{"formula": "*CH3I → *CH3 + *I over Mo(111)", "xc": "rev-vdW-DF2", "remark": "not checked against measurements", "reaction energy (each species adsorbed separately) [eV]": -2.15}